DFT results

orthorhombic BaSrMg2In6 intermetallic (C222, orthorhombic) by AM05 → DOS within ~0.2 eV of E_F 0.299 states/eV per atom
Hf2Pt2S3Se5 (P3m1) by PET-MAD-S 1.6+D3(BJ) (machine-learned potential) → bulk modulus 40 GPa
tetragonal NiCu3Al intermetallic (I4mm, tetragonal), P = 7.5 GPa by EAM (force field) (remark: doubtful: it relaxed to a cell whose proportions differ from the given one's by over 8%) → atomic volume 12.0 Å³/atom
monoclinic C2H4N2NiSe4 (P2_1/c, monoclinic) by N12 (remark: doubtful: it includes the strain energy of another functional's geometry) → E_form -0.01 eV per atom
Hg3SSe2 (P3m1), -2% uniaxial strain along [0001] by r2SCAN → atomic volume 28.3 Å³/atom
rhombohedral Ti2Si5C7 (R3m, rhombohedral) by r2SCAN → atomic volume 11.1 Å³/atom
rhombohedral Cu3TeS3F (R3m, rhombohedral) by PBEsol+D3 → m_e* 0.47 mₑ
orthorhombic TaPt6Pb intermetallic (Amm2, orthorhombic) by PET-OMat-S (machine-learned potential) → polycrystalline transverse sound velocity 1.581 km s⁻¹, elastic Debye temperature θ_D 207.1 K
cubic lanthanum lithium antimonide La3Li3Sb4 (I-43d, cubic) by r2SCAN → directionally averaged hole effective mass (harmonic mean) 0.422 mₑ
monoclinic hafnium selenide Hf2Se3 (C2/m, monoclinic), in the unit cell of Hf2S3 by HSE12 → DOS within ~0.2 eV of E_F 0.307 states/eV per atom
monoclinic gadolinium niobate (GdNbO4) (C2/c, monoclinic), -1% uniaxial deformation along [010] by PBEsol → directionally averaged hole effective mass (harmonic mean) 1.624 mₑ, largest on-site spin moment 6.874 μB, ΔE vs. the undeformed cell 0.710 meV atom⁻¹, applied uniaxial stress (σ > 0 for tension) -1.838 GPa
monoclinic CdSnSSe (P2/m, monoclinic), biaxial ε_∥ = -2.4%, (001) plane by mBJ → threshold energy for strong absorption (10 per micrometer) 1.747 eV, R at 589 nm 45.40 %, refractive index at 589 nm 4.514, refractive index at 193 nm 1.172, optical constant k at λ = 193 nm 1.927